DFT results

DFT (PBEsol) run on In8PAs4Sb3 (R3m, #160) finished: formation energy per atom = -0.12 eV/atom
PET-OMat-S (machine-learned potential) run on Nb2CrMn3Co6 (C2/m) finished: formation energy per atom = -0.04 eV/atom